DFT results

Within DFT (PBEsol), Cd₂Zn₆S₇Se [P3m1] ((0001)-plane biaxial strain: +0.8%) is found to have a mean atomic volume of 21.1 Å³ per atom.